With DD-PBE0, we obtain for nitrogen incorporated in place of oxygen in an amorphous oxide of In, Ga and Zn in the atomic ratio 5:1:3 (O site with d(O–Ga) = 1.92 Å, d(O–Zn) = 2.14 Å and d(O–In) = 2.26, 2.28 Å in the defect-free cell, ε_F at CBM, μ = ½E(N2) and ½E(O2)) (remark: a learned potential made the glass; not checked against measurements, and a related check on crystals missed; one site in one model) a formation energy (charge +1) of 5.27 eV and a formation energy (charge -1) of 3.40 eV.